Simulation summary

crystal & method & remark & dissociation energy at 0 K [eV] \\
\hline
the gas-phase dissociation MoO2Cl⁻ → MoO2 + Cl⁻ & ωB97M-V//ωB97X-D3(BJ) & not checked against measurements; a ground state's spin is unsure & 3.52 \\
gas-phase elimination of atomic chlorine from CH2Cl⁺ yielding CH2⁺ & ωB97M-V//ωB97X-D3(BJ) & not checked against measurements & 5.71 \\
loss of F⁻ from gaseous IrF(NH2)⁻ to give Ir(NH2) & ωB97M-V//ωB97X-D3(BJ) & not checked against measurements & 3.25 \\
reaction MnI(CO)4⁺(g) → MnI(CO)3(g) + CO⁺(g) & ωB97M-V//ωB97X-D3(BJ) & not checked against measurements; far from the other functionals; a ground state's spin is unsure & 7.88 \\
the gas-phase dissociation GaF2(NH2)⁺ → GaF2 + NH2⁺ & ωB97M-V//ωB97X-D3(BJ) & not checked against measurements & 4.49 \\
dissociation of SiF2(OSiH3)⁻ into SiF(OSiH3)⁻ and F in the gas phase & ωB97M-V//ωB97X-D3(BJ) & not checked against measurements & 6.59 \\
the gas-phase dissociation TiF2(OH)2⁻ → TiF2(OH) + OH⁻ & ωB97M-V//ωB97X-D3(BJ) & not checked against measurements & 3.73 \\
gas-phase elimination of atomic chlorine from MoF4Cl2⁺ yielding MoF4Cl⁺ & ωB97M-V//ωB97X-D3(BJ) & not checked against measurements & 0.53 \\
gas-phase dissociation MoCpMe⁺ → MoCp⁺ + CH3 & ωB97M-V//ωB97X-D3(BJ) & not checked against measurements & 2.62 \\
gas-phase dissociation AlEt⁺ → Al⁺ + C2H5 & ωB97M-V//ωB97X-D3(BJ) & not checked against measurements & 1.05 \\
gas-phase dissociation ZrCl4(NHMe2)⁺ (in loosely held pieces) → ZrCl4 + HNMe2⁺ & ωB97M-V//ωB97X-D3(BJ) & not checked against measurements & 0.39 \\
VOBr2⁺ → Br⁺ + VOBr in the gas phase & ωB97M-V//ωB97X-D3(BJ) & not checked against measurements; unsure, as CCSD(T) disagrees & 4.97 \\
the gas-phase dissociation Mo(CO)4(PMe3)⁺ → Mo(CO)4 + PMe3⁺ & ωB97M-V//ωB97X-D3(BJ) & not checked against measurements; far from the other functionals & 2.63 \\
gas-phase dissociation NbMe5⁻ → NbMe4 + CH3⁻ & ωB97M-V//ωB97X-D3(BJ) & not checked against measurements & 2.77 \\
gas-phase dissociation InEtCl⁺ → InEt + Cl⁺ & ωB97M-V//ωB97X-D3(BJ) & not checked against measurements & 9.06 \\
loss of F⁻ from gaseous OsOF3⁻ to give OsOF2 & ωB97M-V//ωB97X-D3(BJ) & not checked against measurements & 3.66 \\
the gas-phase dissociation GeCl2(NMe2)⁺ → GeCl(NMe2) + Cl⁺ & ωB97M-V//ωB97X-D3(BJ) & not checked against measurements & 7.56 \\
gas-phase dissociation Zn(NMe2)2⁻ → Zn(NMe2) + NMe2⁻ & ωB97M-V//ωB97X-D3(BJ) & not checked against measurements; the ion is at best metastable & 2.48 \\
the gas-phase dissociation SnH2Me⁺ → SnH2⁺ (as loosely held pieces) + CH3 & ωB97M-V//ωB97X-D3(BJ) & not checked against measurements & 2.38 \\
reaction W(C6H6)(CO)2⁺(g) → W(C6H6)(CO)(g) + CO⁺(g) & ωB97M-V//ωB97X-D3(BJ) & not checked against measurements & 9.86 \\
the gas-phase dissociation GaF2⁺ → GaF + F⁺ & ωB97M-V//ωB97X-D3(BJ) & not checked against measurements & 10.99 \\
reaction MnCl(CO)4⁺(g) → MnCl(CO)3(g) + CO⁺(g) & ωB97M-V//ωB97X-D3(BJ) & not checked against measurements; far from the other functionals & 7.82 \\
reaction Ga(SH)3⁺(g) → Ga(SH)2(g) + SH⁺(g) & ωB97M-V//ωB97X-D3(BJ) & not checked against measurements & 4.40 \\
gas-phase dissociation ZrCl3(NMe2)⁺ → ZrCl2(NMe2)⁺ + Cl & ωB97M-V//ωB97X-D3(BJ) & not checked against measurements; a structure keeps a stray imaginary mode & 3.27 \\